{"compound": "TaSeBr", "space_group": "No. 12", "method": "r2SCAN+rVV10", "intensity reflection coefficient at 450 nm [%]": 23, "intensity reflection coefficient at 550 nm [%]": 24, "intensity reflection coefficient at 633 nm [%]": 25, "intensity reflection coefficient at 650 nm [%]": 25}
{"compound": "Y-Pd-Al compound Y₄Pd₁₂Al", "space_group": "No. 229", "method": "r²SCAN", "volume-specific absorption cross-section σ_abs/V of a small sphere in H₂O (400–700 nm) [μm²/μm³]": 13, "volume-specific absorption cross-section σ_abs/V of a small sphere in H₂O (700–1350 nm) [μm²/μm³]": 3.4}
{"compound": "V-Ni compound VNi", "space_group": "No. 51", "method": "r²SCAN", "3d orbital population per V atom (occupied states)": 4.0, "barycentre of the filled part of the V 3d band referenced to the Fermi energy [eV]": -1.94, "3d orbital population per Ni atom (occupied states)": 8.8, "barycentre of the filled part of the Ni 3d band referenced to the Fermi energy [eV]": -2.38}
{"compound": "ZnMn₃O₇ (zinc manganese oxide)", "space_group": "No. 148", "method": "r2SCAN+U+rVV10", "effective mass of conduction electrons within the a–b plane [m_e]": 1.5, "effective electron mass in the c direction [m_e]": 2.1}
{"compound": "Ni₂₀Zn₃P₆ (nickel zinc phosphide)", "space_group": "No. 225", "method": "r²SCAN", "free-carrier plasma frequency [eV]": 1.42, "RMS Fermi velocity [×10⁵ m/s]": 1.84, "interconnect figure of merit ρλ [×10⁻¹⁶ Ω m²]": 48.8}
{"compound": "Pt₅Sb₂ (platinum antimonide)", "space_group": "No. 63", "method": "r²SCAN", "formation energy [eV atom⁻¹]": -0.30}
{"compound": "YCoSb (yttrium cobalt antimonide)", "space_group": "No. 62", "method": "r²SCAN", "formation energy [eV atom⁻¹]": -0.70}
{"compound": "CuRuF6", "space_group": "P-1", "method": "r2SCAN shifted to the HSE06 gap", "refractive index in the long-wavelength limit": 2.02, "ε_∞": 4.07, "refractive index at 589 nm": 2.31, "zero-frequency electronic birefringence Δn(0)": 0.252, "birefringence at a wavelength of 589 nm": 0.490, "direct absorption onset at α = 1 μm⁻¹ [eV]": 2.55}
{"compound": "Yb₃Fe₅O₁₂ garnet", "method": "r2SCAN+U", "m(Yb) [μ_B]": -0.89, "m(O) [μ_B]": 0.05}
{"compound": "ScZrAu4", "space_group": "P4/mmm", "method": "r²SCAN", "stiffness coefficient c11 [GPa]": 178, "stiffness coefficient c12 [GPa]": 141, "stiffness coefficient c13 [GPa]": 105, "stiffness coefficient c33 [GPa]": 277, "stiffness coefficient c44 [GPa]": 62.2, "stiffness coefficient c66 [GPa]": 98.5}
{"compound": "C₁₂H₁₀BrCuN₆", "space_group": "No. 2", "method": "r2SCAN+rVV10", "1s orbital population per H atom (occupied states)": 0.6, "VBM-referenced center of mass of the occupied H 1s partial DOS [eV]": -7.45, "4p orbital population per Br atom (occupied states)": 5.7, "VBM-referenced center of mass of the occupied Br 4p partial DOS [eV]": -2.31}
{"compound": "magnesium thiochromite (MgCr₂S₄)", "space_group": "No. 227", "method": "r²SCAN", "effective density of states for holes at T = 300 K [cm^-3]": 8.2e+20, "ΔE to next VB (same spin) [eV]": 0.00, "absolute VBM↑–VBM↓ separation [eV]": 0.21}
{"compound": "Ca2Pt2ZnIn3", "space_group": "Cm", "method": "r²SCAN", "unscreened Drude plasma energy [eV]": 4.68, "minimum principal-axis bare plasma energy ħω_p,min [eV]": 3.60, "lowest volume plasmon energy E_p [eV]": 11.96, "LSPR quality factor −ε′/ε″ (λ = 633 nm)": 0.33, "solar absorptance α_s (opaque) [%]": 40, "T_lum (film thickness 10 nm) [%]": 32}
{"compound": "Y₂Sc₄Al₃N₃ (yttrium scandium aluminum nitride)", "space_group": "No. 15", "method": "r²SCAN", "Y-4d N(E_F) per eV per Y atom": 0.34, "Sc-3d N(E_F) per eV per Sc atom": 0.32, "Al-3p N(E_F) per eV per Al atom": 0.10, "N-2p N(E_F) per eV per N atom": 0.013}
{"compound": "Cs2TiH4F10", "space_group": "P21/c", "method": "r²SCAN", "EFG V_zz (Cs) [×10²¹ V/m²]": 2.46, "Cs quadrupolar asymmetry parameter η_Q": 0.58, "Cs quadrupolar coupling constant C_Q (absolute value) [MHz]": 0.204, "highest NQR transition frequency for Cs [MHz]": 0.042, "EFG V_zz (Ti) [×10²¹ V/m²]": -2.81, "Ti quadrupolar asymmetry parameter η_Q": 0.30}
{"compound": "Fe-Pd-Ag compound FePd₂Ag", "space_group": "No. 160", "method": "r²SCAN", "formation energy [eV atom⁻¹]": -0.07}
{"compound": "RbAgPuCl6", "space_group": "P-31c", "method": "r2SCAN+U", "mean net atomic charge of Rb from Bader analysis [e]": 0.90, "mean net atomic charge of Ag from Bader analysis [e]": 0.65, "mean net atomic charge of Pu from Bader analysis [e]": 2.31, "mean net atomic charge of Cl from Bader analysis [e]": -0.64}
{"compound": "La₉Al₃O₂ (lanthanum aluminum oxide)", "space_group": "No. 164", "method": "r²SCAN", "real dielectric function ε_1(633 nm)": -9.3, "optical dielectric constant (imaginary part, 633 nm)": 20}
{"compound": "Sr₄Fe₃IrSi₄ (strontium iron iridium silicide)", "space_group": "No. 6", "method": "r2SCAN+rVV10", "magnetization M [μB per atom]": 0.00}
{"compound": "La-Mg compound La₄Mg₃", "space_group": "No. 139", "method": "r²SCAN", "ρ × λ (worst axis) [×10⁻¹⁶ Ω m²]": 19.7}
{"compound": "Lu-Sc-In compound LuScIn", "space_group": "No. 194", "method": "r²SCAN", "Lu-5d N(E_F) per eV per Lu atom": 1.10, "Lu-4f N(E_F) per eV per Lu atom": 0.003, "Sc-3d N(E_F) per eV per Sc atom": 1.27, "In-5s N(E_F) per eV per In atom": 0.008, "In-5p N(E_F) per eV per In atom": 0.19}
{"compound": "Ti-In compound Ti₂In", "space_group": "No. 139", "method": "r²SCAN", "mean Ti Bader volume [Å3]": 15.1, "mean In Bader volume [Å3]": 25.4}
{"compound": "Sc-Ni-Pt-In compound ScNiPtIn", "space_group": "No. 216", "method": "r²SCAN", "formation energy [eV atom⁻¹]": -0.75}
{"compound": "C₁₅H₂₂N₂", "space_group": "No. 4", "method": "r2SCAN+rVV10 shifted to the HSE06 gap", "refractive index in the long-wavelength limit": 1.68, "ε_∞": 2.83, "refractive index at 589 nm": 1.72, "zero-frequency electronic birefringence Δn(0)": 0.036, "birefringence at a wavelength of 589 nm": 0.047, "Abbe number": 25}
{"compound": "TlVCl₃ (thallium vanadium chloride)", "space_group": "No. 194", "method": "HSE06", "computed E_g^dir [eV]": 3.58, "computed band gap in the presence of spin-orbit coupling [eV]": 3.01}
{"compound": "Y-Mg-Zn compound YMgZn₁₇", "space_group": "No. 160", "method": "r²SCAN", "mean net atomic charge of Y from Bader analysis [e]": 1.60, "mean net atomic charge of Mg from Bader analysis [e]": 1.59, "mean net atomic charge of Zn from Bader analysis [e]": -0.19}
{"compound": "MgTi4S8", "space_group": "R-3m", "method": "r²SCAN", "stiffness coefficient c11 [GPa]": 144, "stiffness coefficient c12 [GPa]": 22.1, "stiffness coefficient c13 [GPa]": 22.0, "stiffness coefficient c33 [GPa]": 71.5, "stiffness coefficient c44 [GPa]": 24.0, "stiffness coefficient c14 [GPa]": -4.5}
{"compound": "Li-Rh-Ga compound LiRhGa₅", "space_group": "No. 123", "method": "r²SCAN", "EFG V_zz (Li) [×10²¹ V/m²]": -0.07, "Li quadrupolar asymmetry parameter η_Q": 0.00, "Li quadrupolar coupling constant C_Q (absolute value) [MHz]": 0.066, "highest NQR transition frequency for Li [MHz]": 0.033, "EFG V_zz (Rh) [×10²¹ V/m²]": 1.97, "Rh quadrupolar asymmetry parameter η_Q": 0.00}
{"compound": "Rh2WGa", "space_group": "P4/mmm", "method": "r²SCAN", "real dielectric function ε_1(633 nm)": 2.5, "optical dielectric constant (imaginary part, 633 nm)": 29}
{"compound": "PtTeCl₂", "space_group": "No. 11", "method": "r2SCAN+rVV10 shifted to the HSE06 gap", "refractive index in the long-wavelength limit": 2.85, "ε_∞": 8.13, "refractive index at 589 nm": 3.35, "zero-frequency electronic birefringence Δn(0)": 0.525, "birefringence at a wavelength of 589 nm": 0.783, "direct absorption onset at α = 1 μm⁻¹ [eV]": 2.44}
{"compound": "BaB₄O₆F₂", "space_group": "No. 9", "method": "r²SCAN", "splitting of the top two valence bands [eV]": 0.00}
{"compound": "Cu₂NiO₄ (copper nickel oxide)", "space_group": "No. 12", "method": "r2SCAN+U", "electron effective mass [m_e]": 1.60}